First-principles data

Q: What does rev-vdW-DF2 give for Th2GeBr2 (space group R-3m)?
A: The density is 7.49 g/cm³, the energy above competing phases is -31 meV/atom and the states at Fermi level is 0.45 per eV per atom.

Task: estimate the HSE result for rhombohedral Cr2 In1 K1 O8 (space group R-3).
Answer: calculated least direct gap 4.11 eV

Q: What does r2SCANh give for rhombohedral Bi2 Cu1 Fe1 O6 (space group R3)?
A: The energy of formation is -1.21 eV per atom.

Task: estimate the r²SCAN result for the (11-24) surface of LiSrCd4 (space group P6/mmm).
Answer: work function 3.30 eV